According to PBE0@PBE, a 2D sheet of SnPtS4 (C2/m) (2 layers) has a calculated bandgap of 2.49 eV. According to PBE, ordered Pt2Ge0.5Si0.5 (C2/m) has a mean density of states in a window of roughly ±0.2 eV centred on EF of 0.256 states/eV per atom. At the r2SCAN level, the (11-20) surface of Sn2SiC (R3m) (5.8 Å film) shows a mean density of states in a window of roughly ±0.2 eV centred on EF of 0.507 states/eV per atom. According to PBE+D3, Li substituting for Zn in MgZnTe2 (R3m) (1 in 7) (remark: doubtful: it includes the strain energy of another functional's geometry) has a substitutional energy of -0.05 eV.